{"compound": "amorphous SiO2 with 4.1×10¹⁴ OH/cm²", "system": "reaction O-H* + Ru(EtCp)2 → O-Ru(EtCp)* + EtCpH (Ru(EtCp)2 = bis(ethylcyclopentadienyl)ruthenium) at a full inhibitor layer of octylphosphonic acid (bound by OctPO3H2 + OH* → PC8H18O3* + H2O; 4.1 per nm²), less one molecule per cell,, 1.45 nm² periodic slab, gas held at 10 Pa", "method": "transition-state theory on optB88-vdW//r2SCAN+rVV10", "remark": "not checked against measurements; from a constrained structure, not a true saddle; one patch of a glass that a learned potential made; the reference layer relaxed to a lower form; the separated products may be too high; the slab has a lower form; with estimated vibrations", "log10(net TOF / s⁻¹) at 150 °C, without competing reactions": -32.4, "log10(net TOF / s⁻¹) at 250 °C, without competing reactions": -26.9, "log10(net TOF / s⁻¹) at 350 °C, without competing reactions": -23.1}
{"compound": "clean tungsten (110) surface", "system": "reaction Y(MeCp)3 → C18H20Y* + H* (by C-H scission; Y(MeCp)3 = tris(methylcyclopentadienyl)yttrium), 1.13 nm² of surface per supercell", "method": "optB88-vdW//r2SCAN+rVV10", "remark": "not checked against measurements", "energy of the adsorbed products relative to the separated reactants, with surface annealing [eV]": -4.31}
{"compound": "amorphous MoO3 with 4.1 OH per nm² (a model of molybdenum's native oxide), carrying the product of O-H* + Ru(EtCp)(dmpd) → O-Ru(EtCp)* + Hdmpd", "system": "H2 adsorbed, 1.46 nm² of surface per supercell", "method": "r2SCAN+rVV10", "remark": "one patch of a glass that a learned potential made; the precursor's own reaction is doubtful", "closest H···O contact, H of the molecule to O of the surface [Å]": 2.83, "q_Bader of the adsorbed molecule [e]": 0.01}
{"compound": "amorphous InGaZnO4 with 6.9×10¹⁴ OH/cm²", "system": "reaction Hf(MeCp)2Me(OMe) → Hf(MeCp)2(OMe)* + Me* (with one of the surface's OH pulled off it and onto the Hf in the product's settled form, so that the unit has no bond to the surface; Hf(MeCp)2Me(OMe) = methoxo(methyl)bis(methylcyclopentadienyl)hafnium), 1.16 nm² of surface per supercell", "method": "rev-vdW-DF2//r2SCAN+rVV10", "remark": "not checked against measurements; a product has no bond to the surface, and might desorb; one patch of a glass that a learned potential made; the slab has a lower form", "energy of the adsorbed products relative to the separated reactants, with surface annealing [eV]": -2.30}
{"compound": "clean NiAl(110) surface", "system": "tetrakis(ethylmethylamido)hafnium adsorbed, 0.92 nm² of surface per supercell", "method": "transition-state theory on rev-vdW-DF2//r2SCAN+rVV10", "remark": "not checked against measurements; crowded by its periodic images", "Arrhenius activation energy of molecular desorption at 250 °C [eV]": 1.85, "base-10 logarithm of the rate constant for desorption of the intact molecule in s⁻¹ at 150 °C": 1.2, "base-10 logarithm of the rate constant for desorption of the intact molecule in s⁻¹ at 250 °C": 5.5, "base-10 logarithm of the rate constant for desorption of the intact molecule in s⁻¹ at 350 °C": 8.3, "base-10 logarithm of the rate constant for desorption of the intact molecule in s⁻¹ at 450 °C": 10.3}
{"compound": "TiN(111), with a full layer of O in the places of the next N, and H on one O in three, carrying the product of O-H* + Mo(NMe2)4 → O-Mo(NMe2)3* + HNMe2", "system": "reaction Mo(NMe2)3* + H2 → MoH(NMe2)2* + HNMe2, 0.93 nm² of surface per supercell", "method": "RPBE//r2SCAN+rVV10", "remark": "not checked against measurements; the gaseous product is hardly bound there; the precursor's own reaction is doubtful", "reaction energy from the separated reactants to the adsorbed products [eV]": 0.80}
{"compound": "bare Ru(0001) versus α-cristobalite SiO2(101) with 4.9 single silanols per nm²", "system": "initial uptake of tricarbonyl(trimethylenemethane)ruthenium with no inhibitor, precursor partial pressure 10 Pa", "method": "transition-state theory on r2SCAN+rVV10 (no better than guessing on published processes)", "remark": "this method missed its lab check on sticking probabilities; first steps on ideal surfaces, not a film's selectivity; this approach missed its lab check on selectivity; uptake on Ru(0001) may be too high; uptake on hydroxylated cristobalite may be too low", "log10(r(Ru(0001))/r(hydroxylated cristobalite)) at 150 °C": 11.9}
{"compound": "Ru(0001), with a quarter layer of O in hcp hollows (2×2)", "system": "tricarbonyl(trimethylenemethane)ruthenium adsorbed on a full inhibitor layer of aniline (bound by aniline → C6H6N* + ½ H2; 4.0 per nm²), less one molecule per cell,, 1.76 nm² cell", "method": "r2SCAN+rVV10", "closest C···O contact, C of the molecule to O of the surface [Å]": 2.86, "precursor Ru height relative to the top of the undisturbed layer (highest heavy atom) [Å]": 0.0, "q_Bader of the adsorbed molecule [e]": -0.04}
{"compound": "amorphous Al2O3 with 7.2 OH per nm²", "system": "reaction C8H11O3Si* + H2 → C8H12O3Si + H* at a full inhibitor layer of trimethoxy(phenyl)silane (bound by SiPh(OMe)3 + H* → SiC8H11O2* + CH4O; 1.8 per nm²), 1.11 nm² cell, gas at 10 Pa", "method": "transition-state theory on optB88-vdW//r2SCAN+rVV10", "remark": "r2SCAN+rVV10 missed its lab check on layers' densities and losses; crowded by its periodic images; one patch of a glass that a learned potential made; other bonds change too; the slab has a lower form; with estimated vibrations", "log10(net TOF / s⁻¹) at 150 °C, without competing reactions": -29.8, "log10(net TOF / s⁻¹) at 250 °C, without competing reactions": -22.3, "log10(net TOF / s⁻¹) at 350 °C, without competing reactions": -17.3, "log10(net TOF / s⁻¹) at 450 °C, without competing reactions": -13.7}
{"compound": "clean iridium (111) surface", "system": "reaction HfCp(NMe2)3 → C11H22HfN3* + H* (by C-H scission; HfCp(NMe2)3 = (cyclopentadienyl)tris(dimethylamido)hafnium), 1.02 nm² periodic slab, gas held at 10 Pa", "method": "transition-state theory on rev-vdW-DF2//r2SCAN+rVV10", "remark": "this method missed its lab check on sticking probabilities; crowded by its periodic images; the adsorbed molecule has a nearly broken bond", "Arrhenius activation energy at 250 °C, relative to the adsorbed state [eV]": 0.87, "base-10 logarithm of the unimolecular rate constant from the adsorbed state in s⁻¹ at 250 °C": 5.0}
{"compound": "bare CoSi2(111), ending in a Si-Co-Si trilayer", "system": "HfCl4 adsorbed on a full inhibitor layer of butanethiol (bound by BuSH → C4H9S* + H*; 3.6 per nm²), 1.10 nm² cell", "method": "transition-state theory on r2SCAN+rVV10", "remark": "not checked against measurements; with estimated vibrations", "base-10 logarithm of the rate constant for desorption of the intact molecule in s⁻¹ at 150 °C": 12.4}
{"compound": "β-Si3N4(0001) with 6.0 OH and 6.0 NH per nm², carrying the product of O-H* + Ru(EtCp)(dmpd) → O-Ru(EtCp)* + Hdmpd", "system": "reaction Ru(EtCp)* + H2 → RuH* + EtCpH, 1.50 nm² periodic slab, gas held at 10 Pa", "method": "transition-state theory on ωB97M-V//r2SCAN+rVV10", "remark": "not checked against measurements; a lower path may exist; a structure isn't fully relaxed; includes a rearrangement of the surface; the product can fall back, so it assumes a further step that takes 1 s; the reference surface relaxed to a lower form; the slab has a lower form; with estimated vibrations", "log10(net TOF / s⁻¹) at 150 °C, without competing reactions": -16.2, "log10(net TOF / s⁻¹) at 250 °C, without competing reactions": -15.4, "log10(net TOF / s⁻¹) at 350 °C, without competing reactions": -14.8, "log10(net TOF / s⁻¹) at 450 °C, without competing reactions": -14.3}
{"compound": "(0001)-oriented wurtzite ZnO with a hydroxyl-terminated surface carrying 5.6 bridged OH groups/nm²", "system": "reaction O-[C3H9Si]* + Ru(EtCp)2 → O-Ru(EtCp)* + [C3H9Si]EtCp (Ru(EtCp)2 = bis(ethylcyclopentadienyl)ruthenium) at a full inhibitor layer of (dimethylamino)trimethylsilane (bound by SiMe3(NMe2) + H* → SiC3H9* + C2H7N; 2.8 per nm²), less one molecule per cell,, 1.44 nm² of surface per supercell", "method": "optB88-vdW//r2SCAN+rVV10", "remark": "not checked against measurements; from a constrained structure, not a true saddle; the polar slab has an unscreened field", "energy of the transition state with respect to the separated reactants [eV]": 3.72, "Ea from the adsorbed state [eV]": 4.93}
{"compound": "wurtzite CoO(0001) with 5.7 bridging OH per nm² (a model of cobalt's native oxide)", "system": "reaction O-H* + Ru(tmm)(CO)3 → O-Ru(CO)3(tmm·H)* (Ru(tmm)(CO)3 = tricarbonyl(trimethylenemethane)ruthenium) at a full inhibitor layer of aniline (bound by aniline + OH* → C6H6N* + H2O; 3.6 per nm²), 1.40 nm² cell, gas at 10 Pa", "method": "transition-state theory on optB88-vdW//r2SCAN+rVV10", "remark": "not checked against measurements; an upper limit; from a constrained structure, not a true saddle; the true top may be higher; this method nearly closes the oxide's gap; with estimated vibrations", "base-10 logarithm of the unimolecular rate constant from the adsorbed state in s⁻¹ at 250 °C": -13.6}
{"compound": "silicon (100)-(2×1) surface in which every dimer carries one NH2 group and one hydrogen atom (NH2 always on the same side of the row)", "system": "reaction N-H* + HfCp(NMe2)3 → N-Hf(C5H5)(NMe2)2* + HNMe2 (HfCp(NMe2)3 = (cyclopentadienyl)tris(dimethylamido)hafnium), 1.18 nm² of surface per supercell", "method": "optB88-vdW//r2SCAN+rVV10", "remark": "r2SCAN+rVV10 missed its lab check on barriers", "Ea from the adsorbed state [eV]": 0.58, "energy of the transition state with respect to the separated reactants [eV]": -0.34}
{"compound": "amorphous HfO2 with 6.7×10¹⁴ OH/cm²", "system": "reaction MoOCl4 → MoOCl3* + Cl*, 1.19 nm² of surface per supercell", "method": "r2SCAN+rVV10", "remark": "one patch of a glass that a learned potential made; other bonds change too", "Mo–O separation at the saddle point for the bond that forms [Å]": 1.79, "Cl–Hf separation at the saddle point for the bond that forms [Å]": 2.59, "dTS(Mo–Cl) of the bond cleaved in the reaction [Å]": 2.82, "lower limit of the transition-state imaginary frequency [cm⁻¹]": 43, "ΔZPE‡ relative to the separated reactants [eV]": 0.03}